Simulation summary

## α-cristobalite SiO₂(101) surface with 2.4 OSi(CH3)3 and 2.4 OH groups per nm², C atom (in a molecule with no bond to the surface; bonded to 2 C; one of 2 alike) of intact adsorbed 3-hexyne, 0.61 nm⁻² coverage
r2SCAN ΔSCF on r2SCAN+rVV10 geometries results
remark: its lab check passed, but had no case like this; one of several forms of this termination; at best metastable, as a reacted form is lower
core-level C 1s binding energy (from the vacuum level of the adsorbate-free surface, calibrated to one measured line): 289.44 eV

## monoclinic HfO₂(-111) hydroxylated to 2.3 bridged and 2.3 terminal OH groups/nm², C atom (bonded to 3 H and C; one of 4 alike) of intact adsorbed SiH2(NEt2)2, 0.57 nm⁻² coverage
HSE06 ΔSCF on r2SCAN+rVV10 geometries results
remark: its lab check passed, but had no case like this
core-level C 1s binding energy (from the vacuum level of the adsorbate-free surface, calibrated to one measured line): 289.50 eV

## bare Pt(111) surface, C atom (in CO; bonded to O, and to 2 Pt of the surface) of the adsorbed product of the step CoCp(CO)2 → Co(C5H5)(CO)* + CO*, 0.94 nm⁻² coverage
PBEsol ΔSCF on r2SCAN+rVV10 geometries results
remark: its lab check passed, but had no case like this; not fully relaxed in its magnetic state; the product may have lower forms
core-level C 1s binding energy (from the Fermi level, calibrated to one measured line): 286.15 eV

## pristine (-111) facet of m-ZrO₂, C atom (bonded to 3 H and C; one of 4 alike) of intact adsorbed Zr(NEtMe)4, 0.75 nm⁻² coverage
PBEsol ΔSCF on r2SCAN+rVV10 geometries results
remark: its lab check passed, but had no case like this
core-level C 1s binding energy (from the vacuum level of the adsorbate-free surface, calibrated to one measured line): 289.75 eV